First-principles data

Within r2SCAN, a Zn atom (neighbours O at 1.87, 1.92, 1.94 and 2.13 Å; nearest metal Zn at 3.05 Å) in amorphous-phase InGaZnO4 (quenched structure 8, no defects) (remark: not checked against measurements; a learned potential made the glass) is found to have a ΔE_B(Zn 1s, initial state) with respect to the pristine-film Zn average of -0.43 eV.